Calculated properties

When monoclinic Fe4NbO8 (space group Cc) is calculated with r2SCAN+U (remark: the magnetic order is undecided), the magnetic moment is 0.08 μ_B/atom.
We ran r2SCAN on Na2FeNS (space group I212121) and found that its magnetic moment is 0.00 μ_B/atom.
We ran r2SCAN+rVV10 on hexagonal ordered Cs0.5K0.5VCl3 (space group P-6m2) and found that its magnetic moment is 0.00 μ_B/atom.
We ran PBE on hexagonal ErPdAl (remark: 4f moments left out) and found that its magnetic moment is 0.00 μ_B/atom.
We ran r2SCAN+rVV10 on tetragonal Rb2CuMnCl6 (space group P4/mbm) (remark: the magnetic order is undecided) and found that its magnetic moment is 0.40 μ_B/atom.
When tetragonal MnB (space group I41/amd) is calculated with PBE, the magnetic moment is 0.83 μ_B/atom. In experiments on MnB (Pnma), the saturation moment per atom is 0.96 μB.
We ran r2SCAN+rVV10 on monoclinic VO2Br (space group Cm) and found that its magnetic moment is 0.00 μ_B/atom.
When hexagonal Pt2HfIn (space group P63/mmc) is calculated with r2SCAN, the magnetic moment is 0.00 μ_B/atom.
We ran r2SCAN on monoclinic KIrBr2F4 (space group C2/c) and found that its magnetic moment is 0.00 μ_B/atom.
When orthorhombic CsFe4As3P (space group Amm2) is calculated with r2SCAN, the magnetic moment is 0.00 μ_B/atom.
We ran PBE on BaU2Te4 (space group Cmcm) and found that its magnetic moment is 0.84 μ_B/atom.
When CsSrBi (space group P4/nmm) is calculated with r2SCAN+rVV10, the magnetic moment is 0.00 μ_B/atom.